{"formula": "elementary step CH2* → CH* + H* at the Ni/Si-terminated (111) surface of NiSi", "xc": "rev-vdW-DF2", "breaking C-H bond distance at the TS [angstrom]": 1.76, "modulus of the imaginary harmonic frequency of the transition structure on a rigid slab [1/cm]": 1082, "net Bader charge of the adsorbate at the transition state [e]": -1.79, "ZPVE correction to the forward barrier height [eV]": -0.18}